First-principles data

Q: What does GFN1-xTB (tight binding) give for Zr2WMoS8 (space group P3m1, no. 156) (remark: doubtful: it relaxed to a cell whose proportions differ from the given one's by over 8%)?
A: The average DOS within approximately ±0.4 eV of the Fermi level is 0.182 states/eV per atom.

Q: What does vdW-DF2 give for Zr2CO (space group P4/mmm, no. 123)?
A: The average DOS within approximately ±0.4 eV of the Fermi level is 0.377 states/eV per atom.

Task: estimate the revPBE result for aluminum on the germanium site (Al_Ge) in TiGeSi (space group Imm2, no. 44) (20% Al).
Answer: average DOS within approximately ±0.4 eV of the Fermi level 0.575 states/eV per atom

Task: estimate the LDA result for neutral interstitial fluorine (F_i) in Hg2Sb2Te5 (space group P-3m1, no. 164) (36-atom cell).
Answer: average DOS within approximately ±0.4 eV of the Fermi level 0.342 states/eV per atom

Task: estimate the PBE result for Pd substituting for Ni (site 4 of 4) in PtNi7 (space group C2/m) (14.3% Pd).
Answer: average DOS within approximately ±0.4 eV of the Fermi level 1.491 states/eV per atom, spin polarization P close to the Fermi level -65.83 %, total spin magnetic moment of the cell 4.841 Bohr magnetons and largest atomic spin magnetic moment 0.771 Bohr magnetons

Q: What does PBE give for nickel on the silicon site (Ni_Si) (next to 6 Co, 1 Pt and 6 Si) in Co3PtSi4 (space group R3, no. 146) (12.5% Ni)?
A: The average DOS within approximately ±0.4 eV of the Fermi level is 0.565 states/eV per atom, the spin polarization P close to the Fermi level is -16.05 %, the total spin magnetic moment of the cell is 1.327 Bohr magnetons and the largest atomic spin magnetic moment is 0.217 Bohr magnetons.

Task: estimate the AM05 result for rock-salt ScN (space group Fm-3m).
Answer: average DOS within approximately ±0.4 eV of the Fermi level 0.040 states/eV per atom

Task: estimate the PBEsol result for NiRu3GeSi (space group Pmn2_1, no. 31).
Answer: average DOS within approximately ±0.4 eV of the Fermi level 0.824 states/eV per atom and enthalpy of mixing ΔH_mix from the Pmn21 end members Ni4GeSi and Ru4GeSi 40.34 meV/atom

Q: What does PBEsol give for ordered CdS0.5Se0.5 (space group R-3m, no. 166)?
A: The average DOS within approximately ±0.4 eV of the Fermi level is 0.128 states/eV per atom.

Q: What does r2SCAN give for NbSi3C4 (space group P3m1, no. 156)?
A: The average DOS within approximately ±0.4 eV of the Fermi level is 0.234 states/eV per atom.

Q: What does r2SCAN give for nickel on the aluminum site (Ni_Al) in ThAl2 (space group Fd-3m, no. 227) (1 in 16)?
A: The average DOS within approximately ±0.4 eV of the Fermi level is 0.772 states/eV per atom.

Task: estimate the PBE result for a neutral Cr-on-Mo antisite (site 1 of 2) in Mo3CrN4 (space group P-6m2) (32-atom cell) (remark: doubtful).
Answer: average DOS within approximately ±0.4 eV of the Fermi level 0.585 states/eV per atom

Task: estimate the PBEsol result for tungsten on the hafnium site (W_Hf) in C15 HfV2 (12.5% W).
Answer: average DOS within approximately ±0.4 eV of the Fermi level 1.728 states/eV per atom

Task: estimate the r2SCAN result for a neutral oxygen vacancy defect (v_O) (site 2 of 6) in Hf2ZrTaO8 (space group Amm2, no. 38) (24-atom cell) (remark: doubtful).
Answer: average DOS within approximately ±0.4 eV of the Fermi level 0.129 states/eV per atom

Q: What does r2SCAN+rVV10 give for gallium on the lithium site (Ga_Li) in LiPd7 (space group Fm-3m, no. 225) (1 in 4) (remark: doubtful)?
A: The average DOS within approximately ±0.4 eV of the Fermi level is 1.084 states/eV per atom.

Q: What does PBEsol give for neutral platinum on the ruthenium site (Pt_Ru) in RuPt4 (space group I4/mmm, no. 139) (25-atom cell)?
A: The average DOS within approximately ±0.4 eV of the Fermi level is 1.358 states/eV per atom.

Task: estimate the PBEsol result for Cu3SbSe4 (space group I-42m).
Answer: average DOS within approximately ±0.4 eV of the Fermi level 0.392 states/eV per atom

Task: estimate the PBE result for gallium on the silicon site (Ga_Si) (8-fold site) in YbScSi2 (space group Amm2, no. 38) (under +0.75% of biaxial strain in the (100) plane (on the ordered crystal's own axes), 6.25% Ga).
Answer: average DOS within approximately ±0.4 eV of the Fermi level 0.585 states/eV per atom

Q: What does PBE+rVV10L give for Hf4AlN3 (space group P6_3/mmc, no. 194)?
A: The average DOS within approximately ±0.4 eV of the Fermi level is 0.244 states/eV per atom.

Q: What does PBE give for a neutral B vacancy in TaWB2 (space group R-3m) (28-atom cell)?
A: The average DOS within approximately ±0.4 eV of the Fermi level is 0.281 states/eV per atom.

Task: estimate the PBE result for a neutral O vacancy in Ca3Cu2O4Cl2 (space group I4/mmm) (44-atom cell).
Answer: average DOS within approximately ±0.4 eV of the Fermi level 0.135 states/eV per atom

Task: estimate the LDA result for nitrogen on the carbon site (N_C) in chromium gallium carbide MAX phase (12.5% N).
Answer: average DOS within approximately ±0.4 eV of the Fermi level 0.964 states/eV per atom

Task: estimate the PBE result for Ti8CN7 (space group Cmmm).
Answer: average DOS within approximately ±0.4 eV of the Fermi level 0.399 states/eV per atom

Task: estimate the PBEsol result for a neutral carbon vacancy defect (v_C) (next to 6 Hf) in HfTaC2 (space group R-3m, no. 166) (32-atom cell).
Answer: average DOS within approximately ±0.4 eV of the Fermi level 0.272 states/eV per atom

Q: What does optB88-vdW give for a neutral tungsten vacancy defect (v_W) in TaWS3Te (space group P3m1, no. 156) (24-atom cell) (remark: doubtful)?
A: The average DOS within approximately ±0.4 eV of the Fermi level is 0.561 states/eV per atom.

Q: What does PBEsol give for chromium on the molybdenum site (Cr_Mo) (next to 12 Co, 3 Mo and 1 Ta) in TaNbMo2Co8 (space group P3m1, no. 156) (1 in 6)?
A: The average DOS within approximately ±0.4 eV of the Fermi level is 1.469 states/eV per atom, the spin polarization P close to the Fermi level is -4.99 %, the total spin magnetic moment of the cell is 7.171 Bohr magnetons and the largest atomic spin magnetic moment is 1.827 Bohr magnetons.

Task: estimate the r2SCAN+rVV10 result for CrVS4 (space group P-6m2, no. 187).
Answer: average DOS within approximately ±0.4 eV of the Fermi level 0.190 states/eV per atom, spin polarization P close to the Fermi level -27.13 % and largest atomic spin magnetic moment 0.908 Bohr magnetons

Task: estimate the optB86b-vdW result for PdSbTe (space group P2_13, no. 198).
Answer: average DOS within approximately ±0.4 eV of the Fermi level 0.451 states/eV per atom

Task: estimate the rev-vdW-DF2 result for Co4CuSi7 (space group P-43m, no. 215).
Answer: average DOS within approximately ±0.4 eV of the Fermi level 0.481 states/eV per atom

Q: What does PBEsol give for Hg substituting for Ga in PtGa (space group P213) (1 in 16) (remark: doubtful)?
A: The average DOS within approximately ±0.4 eV of the Fermi level is 0.282 states/eV per atom.

Task: estimate the LDA result for chromium on the vanadium site (Cr_V) in V2CP MAX phase (6.25% Cr).
Answer: average DOS within approximately ±0.4 eV of the Fermi level 0.505 states/eV per atom, total spin magnetic moment of the cell 0.000 Bohr magnetons and largest atomic spin magnetic moment 0.000 Bohr magnetons

Task: estimate the PBE result for N substituting for O (next to 1 Hf and 2 Ir) in HfNbIr2O8 (space group C2/m) (12.5% N) (remark: doubtful: the average over energy may be far from the value at the Fermi level itself, and can even change the other way).
Answer: average DOS within approximately ±0.4 eV of the Fermi level 0.227 states/eV per atom